First-principles data

Ca2HfRuO6 (space group P21/c) / DFT-r2SCAN / minimum Ru–O interatomic distance: 1.99 Å / minimum Hf–O interatomic distance: 2.06 Å / minimum Ca–O interatomic distance: 2.34 Å
Hf6Zr2Mn (space group P-62m) / DFT-r2SCAN / minimum Hf–Mn interatomic distance: 2.92 Å / minimum Hf–Zr interatomic distance: 3.02 Å
RbLiNbBr6 (space group P-31c) / r2SCAN+rVV10 / minimum Nb–Br interatomic distance: 2.58 Å / minimum Li–Br interatomic distance: 2.69 Å / minimum Rb–Br interatomic distance: 3.37 Å
SrAuGa2Sn (space group Imm2) / DFT-r2SCAN / minimum Au–Ga interatomic distance: 2.52 Å / minimum Ga–Sn interatomic distance: 2.75 Å / minimum Sr–Ga interatomic distance: 3.41 Å
CuMgCoF6 (space group C2/c) / r2SCAN+U / minimum Cu–F interatomic distance: 1.93 Å / minimum Mg–F interatomic distance: 1.93 Å / minimum Co–F interatomic distance: 1.99 Å
AlNb(PO4)2(SO4) (space group Cc) / DFT-r2SCAN / minimum S–O interatomic distance: 1.45 Å / minimum P–O interatomic distance: 1.49 Å / minimum Al–O interatomic distance: 1.84 Å / minimum Nb–O interatomic distance: 1.89 Å
Ca4Zn3Ga (space group R-3m) / DFT-r2SCAN / minimum Ca–Zn interatomic distance: 3.15 Å / minimum Ca–Ga interatomic distance: 3.16 Å
scolecite (CaAl2Si3O10·3H2O) / DFT-r2SCAN / minimum H–O interatomic distance: 0.96 Å / minimum Si–O interatomic distance: 1.60 Å / minimum Al–O interatomic distance: 1.74 Å / minimum Ca–O interatomic distance: 2.32 Å
SrCo3O6 (space group C2/m) / r2SCAN+U / minimum Co–O interatomic distance: 1.88 Å / minimum Sr–O interatomic distance: 2.49 Å
TaNb2In (space group P4/mmm) / DFT-r2SCAN / minimum Nb–In interatomic distance: 2.90 Å / minimum Ta–Nb interatomic distance: 2.90 Å
Sr2RuNbO6 (space group I4/m) / DFT-r2SCAN / minimum Nb–O interatomic distance: 1.98 Å / minimum Ru–O interatomic distance: 2.01 Å / minimum Sr–O interatomic distance: 2.64 Å
Zr2VFe3 (space group R-3m) / DFT-r2SCAN / minimum V–Fe interatomic distance: 2.52 Å / minimum Zr–Fe interatomic distance: 2.96 Å
SrLaAgSe2S (space group Cmcm) / r2SCAN+rVV10 / minimum Ag–S interatomic distance: 2.59 Å / minimum Ag–Se interatomic distance: 2.62 Å / minimum La–S interatomic distance: 2.93 Å / minimum Sr–S interatomic distance: 3.02 Å
Mg8PtBi2 (space group C2/m) / DFT-r2SCAN / minimum Mg–Pt interatomic distance: 2.65 Å / minimum Mg–Bi interatomic distance: 2.98 Å
K2LiNpS4 (space group P2/m) / DFT-r2SCAN / minimum Np–S interatomic distance: 2.51 Å / minimum Li–S interatomic distance: 2.68 Å / minimum K–S interatomic distance: 3.10 Å
C3H12N12O2 (space group P-1) / r2SCAN+rVV10 / minimum H–N interatomic distance: 1.01 Å / minimum C–H interatomic distance: 1.09 Å / minimum O–N interatomic distance: 1.25 Å / distance between nearest nitrogen atoms: 1.29 Å / minimum C–N interatomic distance: 1.33 Å
Ti2TaC2 (space group C2/c) / DFT-r2SCAN / minimum Ta–C interatomic distance: 2.11 Å / minimum Ti–C interatomic distance: 2.11 Å
SrGa2Sn2 (space group I4/mmm) / DFT-r2SCAN / minimum Ga–Sn interatomic distance: 2.79 Å / minimum Sr–Ga interatomic distance: 3.63 Å
TiMnIrAl (space group I-4m2) / DFT-r2SCAN / minimum Mn–Al interatomic distance: 2.66 Å / minimum Ti–Ir interatomic distance: 2.66 Å / minimum Ti–Mn interatomic distance: 2.66 Å
La4Y3 (space group I4/mmm) / DFT-r2SCAN / distance between nearest yttrium atoms: 3.56 Å / minimum La–Y interatomic distance: 3.67 Å / distance between nearest lanthanum atoms: 3.73 Å
MnFeRu2 (space group Imm2) / DFT-r2SCAN / minimum Fe–Ru interatomic distance: 2.56 Å / minimum Mn–Ru interatomic distance: 2.60 Å
TbNiAl4 (space group Cmcm) / DFT-r2SCAN / minimum Ni–Al interatomic distance: 2.29 Å / distance between nearest aluminum atoms: 2.59 Å / minimum Tb–Al interatomic distance: 3.00 Å
Fr3Na2F5 (space group I4/mmm) / DFT-r2SCAN / minimum Na–F interatomic distance: 2.21 Å / minimum Fr–F interatomic distance: 3.04 Å
La6CuSb2 (space group P-62m) / r2SCAN+rVV10 / minimum La–Cu interatomic distance: 2.98 Å / minimum La–Sb interatomic distance: 3.39 Å